First-principles data

formula	system	method	remark	log10 of the desorption rate constant in s⁻¹ (200 °C)	log10 of the desorption rate constant in s⁻¹ (300 °C)	log10 of the desorption rate constant in s⁻¹ (400 °C)
CH3CCH on Si-terminated h-MoSi2(10-11)	-	detailed balance with unit sticking on optB88-vdW//rev-vdW-DF2	the same calculation in rev-vdW-DF2 missed its lab check on binding energies	-8.4	-3.8	-0.6
AlH2(dmap) adsorbed on Al/Ni-terminated NiAl(110)	dmap: 1-dimethylamino-2-propoxide	detailed balance with unit sticking on RPBE//rev-vdW-DF2	the same calculation in rev-vdW-DF2 missed its lab check on binding energies	9.2	10.7	11.8
CH3CH(CH3)NCHCH3 adsorbed on Si-terminated CoSi2(111)	-	detailed balance with unit sticking on optB88-vdW//rev-vdW-DF2	the same calculation in rev-vdW-DF2 missed its lab check on binding energies	6.5	8.7	10.2
O2 adsorbed on Ir(211)	-	detailed balance with unit sticking on r2SCAN+rVV10//rev-vdW-DF2	the same calculation in rev-vdW-DF2 missed its lab check on binding energies	-9.8	-5.3	-2.1
HN(CH3)2 adsorption on Si-terminated MnP-type RhSi(011), axes ordered b < a < c	-	detailed balance with unit sticking on RPBE//rev-vdW-DF2	the same calculation in rev-vdW-DF2 missed its lab check on binding energies	9.4	10.7	11.5
Pt(CH3)2(cod) adsorbed on Si-terminated PtSi(011) (axes b < a < c)	cod: 1,5-cyclooctadiene	detailed balance with unit sticking on rev-vdW-DF2	this method missed its lab check on binding energies	-2.5	1.2	3.7
MoCl3* on Mo(110)	-	detailed balance with unit sticking on optB88-vdW//rev-vdW-DF2	the same calculation in rev-vdW-DF2 missed its lab check on binding energies; some starts fell apart, so it may be short-lived	-32.3	-23.5	-17.4
NH3 adsorbed on Si/Ti-terminated C54-TiSi2(131) (axes a < b < c)	-	detailed balance with unit sticking on rev-vdW-DF2	this method missed its lab check on binding energies	0.4	2.9	4.6
Al(CH3CH(CH2)CH3)2Cl adsorbed on Al-terminated RuAl(100)	-	detailed balance with unit sticking on rev-vdW-DF2	this method missed its lab check on binding energies	-2.2	1.5	4.0
cyclopentadiene adsorbed on Cu(111)	-	detailed balance with unit sticking on rev-vdW-DF2	this method missed its lab check on binding energies	10.7	11.7	12.4
SiF2 adsorbed on Ru(0001)	-	detailed balance with unit sticking on RPBE//rev-vdW-DF2	the same calculation in rev-vdW-DF2 missed its lab check on binding energies	-6.5	-2.5	0.3
CH3NCH2 adsorbed on Si-terminated NbSi2(10-12)	-	detailed balance with unit sticking on RPBE//rev-vdW-DF2	the same calculation in rev-vdW-DF2 missed its lab check on binding energies	9.8	11.3	12.3
CH2CO adsorbed on Si-terminated IrSi(011) (axes b < a < c)	-	detailed balance with unit sticking on rev-vdW-DF2	this method missed its lab check on binding energies	-2.6	1.0	3.6
CH3NC(CH3)NCH2 adsorbed on the Al/Co termination of CoAl(110)	-	detailed balance with unit sticking on optB88-vdW//rev-vdW-DF2	the same calculation in rev-vdW-DF2 missed its lab check on binding energies	-10.3	-5.0	-1.2
SiBr(CH3)3* on W(110)	-	detailed balance with unit sticking on rev-vdW-DF2	this method missed its lab check on binding energies	8.4	9.6	10.5
AlHI2 adsorbed on Al-terminated Al3Ti(110)	-	detailed balance with unit sticking on optB88-vdW//rev-vdW-DF2	the same calculation in rev-vdW-DF2 missed its lab check on binding energies	-5.9	-1.9	0.9
SiH3CH2CHCH2 adsorbed on the Co/Si termination of CoSi(100)	-	detailed balance with unit sticking on RPBE//rev-vdW-DF2	the same calculation in rev-vdW-DF2 missed its lab check on binding energies; some starts fell apart, so it may be short-lived	8.3	10.1	11.3
CH3OH on Si-terminated Mo3Si(110)	-	detailed balance with unit sticking on rev-vdW-DF2	this method missed its lab check on binding energies	9.2	10.4	11.2
H2 adsorbed on Pt(111)	-	detailed balance with unit sticking on optB88-vdW//rev-vdW-DF2	the same calculation in rev-vdW-DF2 missed its lab check on binding energies	11.5	11.5	11.4
MoH2Cp2 adsorbed on Mo/N-terminated β-Mo2N(001)	-	detailed balance with unit sticking on optB88-vdW//rev-vdW-DF2	the same calculation in rev-vdW-DF2 missed its lab check on binding energies	-23.0	-15.7	-10.7
SiBr2I2 adsorbed on Si-terminated t-WSi2(112)	-	detailed balance with unit sticking on r2SCAN+rVV10//rev-vdW-DF2	the same calculation in rev-vdW-DF2 missed its lab check on binding energies; an adsorbate has partly split; a pose with a barely broken bond is lower; some starts fell apart, so it may be short-lived	5.6	7.4	8.7
RhCl(CO)2 adsorbed on Al/Rh-terminated RhAl(110)	-	detailed balance with unit sticking on RPBE//rev-vdW-DF2	the same calculation in rev-vdW-DF2 missed its lab check on binding energies; some starts fell apart, so it may be short-lived	-1.0	2.3	4.6
HCN surface species on ScSi(010) with Sc and Si in the topmost layer (axis lengths c < a < b)	-	detailed balance with unit sticking on r2SCAN+rVV10//rev-vdW-DF2	the same calculation in rev-vdW-DF2 missed its lab check on binding energies	-3.3	0.1	2.5
tmeda adsorbed on Co(0001)	tmeda: tetramethylethylenediamine	detailed balance with unit sticking on optB88-vdW//rev-vdW-DF2	the same calculation in rev-vdW-DF2 missed its lab check on binding energies	3.0	5.7	7.7
CH2CNH* on Rh(111)	-	detailed balance with unit sticking on r2SCAN+rVV10//rev-vdW-DF2	the same calculation in rev-vdW-DF2 missed its lab check on binding energies; the slab's lower magnetic state isn't used	-9.6	-4.8	-1.3
SiI2 on Si-terminated TaSi2(10-12)	-	detailed balance with unit sticking on rev-vdW-DF2	this method missed its lab check on binding energies; some starts fell apart, so it may be short-lived	-6.0	-2.0	0.8
Ti(CH3)Cl3* on γ-TiAl(110) with Al termination	-	detailed balance with unit sticking on RPBE//rev-vdW-DF2	the same calculation in rev-vdW-DF2 missed its lab check on binding energies	7.5	9.4	10.7
AlH2(Me-amd) adsorbed on Ni(111)	Me-amd: N,N'-dimethylacetamidinate	detailed balance with unit sticking on r2SCAN+rVV10//rev-vdW-DF2	the same calculation in rev-vdW-DF2 missed its lab check on binding energies; some starts fell apart, so it may be short-lived	-5.4	-1.0	2.0
ScBr3 adsorbed on the Al/Sc termination of Al3Sc(111)	-	detailed balance with unit sticking on r2SCAN+rVV10//rev-vdW-DF2	the same calculation in rev-vdW-DF2 missed its lab check on binding energies	-17.3	-11.3	-7.1
ZrCl3 adsorbed on Si-terminated ZrSi2(021) (axes c < a < b)	-	detailed balance with unit sticking on rev-vdW-DF2	this method missed its lab check on binding energies	-18.0	-11.8	-7.5
MoO2Cl on Si-terminated Mo5Si3(110)	-	detailed balance with unit sticking on RPBE//rev-vdW-DF2	the same calculation in rev-vdW-DF2 missed its lab check on binding energies	-5.9	-1.5	1.6
IrCl(CO)3 adsorbed on the Al/Ir termination of IrAl(110)	-	detailed balance with unit sticking on rev-vdW-DF2	this method missed its lab check on binding energies; some starts fell apart, so it may be short-lived	-13.2	-7.6	-3.7